## Hg<sub>4</sub>Se<sub>3</sub>S (P-43m, No. 215)
PET-MAD-S 1.6 (machine-learned potential) results
bulk modulus: 48 GPa

## HfGeSi<sub>4</sub>N<sub>8</sub> (Pm, No. 6)
MACE-MPA-0 (machine-learned potential) results
bulk modulus: 184 GPa

## InYN<sub>2</sub> (P3m1, No. 156)
SevenNet-0 (machine-learned potential) results
bulk modulus: 103 GPa

## NiVSi (F-43m, No. 216)
MACE-MPA-0 (machine-learned potential) results
bulk modulus: 168 GPa

## FeTeSe (Pmn2<sub>1</sub>, No. 31)
PET-OMat-S (machine-learned potential) results
bulk modulus: 114 GPa

## AsPI<sub>6</sub> (R3, No. 146)
PBE+D3(BJ) results
bulk modulus: 15 GPa

## Ga<sub>5</sub>P<sub>4</sub>As (Cm, No. 8)
MACE-MPA-0+D3(BJ) (machine-learned potential) results
bulk modulus: 84 GPa

## In<sub>3</sub>ZnSe<sub>3</sub>S (Pm-3m, No. 221)
DFT (PBEsol) results
bulk modulus: 66 GPa